First-principles data

We ran binary-encounter-Bethe (BEB) theory on G0W0 levels//ωB97X-D3(BJ) on gaseous MoCp(NH2)2 (name: diamido(cyclopentadienyl)molybdenum) (remark: not checked against measurements; a ground state's spin is unsure) and found that its electron collisional ionisation rate coefficient in a Maxwellian plasma with kT_e = 2 eV is 1.9e-15 m³/s, its electron collisional ionisation rate coefficient in a Maxwellian plasma with kT_e = 3 eV is 1e-14 m³/s, its electron collisional ionisation rate coefficient in a Maxwellian plasma with kT_e = 5 eV is 4.8e-14 m³/s and its electron collisional ionisation rate coefficient in a Maxwellian plasma with kT_e = 10 eV is 2e-13 m³/s.
When the As_Si-Hf_Si complex in alpha-quartz SiO2 (0 charge state, S = 1/2, symmetry close to C1) is calculated with DD-PBE0 on HSE06 geometries (remark: this charge is never the stable one), the spin population summed over all As atoms is 0.45 electrons, the spin population summed over all Hf atoms is 0.00 electrons, the spin population summed over all O atoms is 0.54 electrons and the spin population summed over all Si atoms is 0.02 electrons.
We ran CCSD(T) with measured sublimation enthalpies on the reaction WF6(g) + 3/2 SiH2I2(g) → W(s) + 3/2 SiF4(g) + 3 HI(g) and found that its reaction enthalpy ΔH at T = 298 K is -4.54 eV.
When a Si atom (bonded to 1 F at 1.60 Å, 1 O at 1.65 Å and 2 Si at 2.31 to 2.33 Å; bonded to the added F; 0.8 Å into the Si from the interface) at a Si dangling bond (backed by two Si and one O) with added F (charge 0; 0.2 Å into the Si from the interface) in a stack of Al2O3/Si(001) stack is calculated with PBEsol ΔSCF on HSE06 geometries (remark: atoms' shifts narrowly missed their lab check; one small model of the interface; the frozen core made Si's shifts 12% too large in test molecules), the Si 2p core-level shift (CLS) referenced to the same atom in the defect-free cell is 0.92 eV, the initial-state component of the Si 2p CLS vs. the same atom in the defect-free cell is 0.77 eV and the screening part of the defect-induced Si 2p core-level shift (same atom, with vs. without the defect) is 0.15 eV.